{"formula": "monoclinic HfO2", "sg": "P21/c", "case": "Ni on Hf's site, net spin 2 μB at charge -2 and 1 μB at charge -3", "xc": "r²SCAN", "remark": "the host also self-traps holes; such energies were too low in their lab check", "vertical photoluminescence energy for hole capture at charge -3 [eV]": 2.86}